Calculated properties

DD-RSH-CAM gives the point defect In_Mg in ordered Mg0.75Cd0.25Te [P-43m] (chemically ordered alloy) a distance from the In atom to its nearest neighbour, Te (charge -1) of 3.00 Å and a displacement of the In atom from the lattice site (charge -1) of 1.89 Å.